Calculated properties

When a Cl atom (bonded to Ge, and to Hf of the surface) of intact adsorbed GeCl4 on amorphous HfO2 with 6.7 OH per nm² (coverage 0.84 per nm²) is calculated with HSE06 ΔSCF on r2SCAN+rVV10 geometries (remark: not checked against measurements; one small patch, and a learned potential made the glass; at best metastable, as a reacted form is lower), the core-level Cl 2p3/2 binding-energy shift (relative to Cl bonded to Ge in gaseous GeCl4) is -3.42 eV.